{"formula": "Ga₆Sr", "sg": "P4/mmm", "xc": "DFT (r2SCAN)", "L* value": 84, "CIE a*": 1, "CIELAB b*": 3, "C* (CIELAB color)": 3}
{"formula": "Ti₃SbN", "sg": "C2/m", "xc": "DFT (r2SCAN)", "L* value": 78, "CIE a*": 0.00, "CIELAB b*": 3, "C* (CIELAB color)": 3}
{"formula": "Al₂Au₂PdNiTi₂", "sg": "P-4m2", "xc": "DFT (r2SCAN)", "L* value": 71, "CIE a*": 2, "CIELAB b*": -6, "C* (CIELAB color)": 6}
{"formula": "Ga", "sg": "P-1", "xc": "DFT (r2SCAN)", "L* value": 94, "CIE a*": -1, "CIELAB b*": -1, "C* (CIELAB color)": 2}
{"formula": "PtIn6Bi2", "sg": "P-62m", "xc": "r²SCAN+rVV10", "L* value": 89, "CIE a*": -2, "CIELAB b*": 2, "C* (CIELAB color)": 2}
{"formula": "YPtIn", "sg": "P-62m", "xc": "DFT (r2SCAN)", "L* value": 76, "CIE a*": -1, "CIELAB b*": -1, "C* (CIELAB color)": 1}
{"formula": "In₂Rh₃Mg₃", "sg": "Pmmm", "xc": "DFT (r2SCAN)", "L* value": 77, "CIE a*": 3, "CIELAB b*": 10, "C* (CIELAB color)": 11}
{"formula": "Pt₃CeB", "sg": "P4mm", "xc": "DFT (r2SCAN)", "L* value": 80, "CIE a*": 5, "CIELAB b*": 1, "C* (CIELAB color)": 5}
{"formula": "Zr2Fe3Si", "sg": "P63/mmc", "xc": "DFT (r2SCAN)", "L* value": 80, "CIE a*": 1, "CIELAB b*": 2, "C* (CIELAB color)": 3}
{"formula": "ZnFe₂Cr", "sg": "Cmm2", "xc": "DFT (r2SCAN)", "L* value": 81, "CIE a*": 0.00, "CIELAB b*": 3, "C* (CIELAB color)": 3}
{"formula": "Zn₃AuPdRhZr₃", "sg": "P-6", "xc": "DFT (r2SCAN)", "L* value": 81, "CIE a*": -4, "CIELAB b*": 4, "C* (CIELAB color)": 5}
{"formula": "AuNi₃La₄", "sg": "Pmm2", "xc": "DFT (r2SCAN)", "L* value": 79, "CIE a*": 1, "CIELAB b*": 2, "C* (CIELAB color)": 2}
{"formula": "RhCuGe", "sg": "P4/nmm", "xc": "DFT (r2SCAN)", "L* value": 82, "CIE a*": -3, "CIELAB b*": 4, "C* (CIELAB color)": 5}
{"formula": "Au₅Ge₂Sb₂", "sg": "C2/m", "xc": "DFT (r2SCAN)", "L* value": 82, "CIE a*": -1, "CIELAB b*": 2, "C* (CIELAB color)": 2}
{"formula": "Al₂Cu₇Ca₃", "sg": "R-3m", "xc": "DFT (r2SCAN)", "L* value": 85, "CIE a*": -1, "CIELAB b*": 8, "C* (CIELAB color)": 8}
{"formula": "AuPt₃O₆", "sg": "Cmmm", "xc": "DFT (r2SCAN)", "L* value": 66, "CIE a*": 12, "CIELAB b*": -1, "C* (CIELAB color)": 12}
{"formula": "Ti", "sg": "Ibam", "xc": "DFT (r2SCAN)", "L* value": 82, "CIE a*": 1, "CIELAB b*": 2, "C* (CIELAB color)": 2}
{"formula": "Bi₃Pd₁₂Ca", "sg": "P4/mmm", "xc": "DFT (r2SCAN)", "L* value": 84, "CIE a*": 0.00, "CIELAB b*": 1, "C* (CIELAB color)": 1}
{"formula": "ScRuGe", "sg": "P-62m", "xc": "DFT (r2SCAN)", "L* value": 75, "CIE a*": 5, "CIELAB b*": -1, "C* (CIELAB color)": 5}
{"formula": "Sc2Ge", "sg": "P4/nmm", "xc": "DFT (r2SCAN)", "L* value": 77, "CIE a*": -1, "CIELAB b*": 2, "C* (CIELAB color)": 2}
{"formula": "4H-BaCrO3", "sg": "P63/mmc", "xc": "r²SCAN+U", "L* value": 42, "CIE a*": 2, "CIELAB b*": -6, "C* (CIELAB color)": 7}
{"formula": "BiLa₃O", "sg": "Pm-3m", "xc": "r²SCAN+rVV10", "L* value": 67, "CIE a*": 8, "CIELAB b*": -1, "C* (CIELAB color)": 8}
{"formula": "Ti₄InC₂Bi", "sg": "P-6m2", "xc": "DFT (r2SCAN)", "L* value": 77, "CIE a*": 1, "CIELAB b*": 9, "C* (CIELAB color)": 10}
{"formula": "Zn₈Cu₄Zr", "sg": "I4/mmm", "xc": "DFT (r2SCAN)", "L* value": 79, "CIE a*": 7, "CIELAB b*": 6, "C* (CIELAB color)": 9}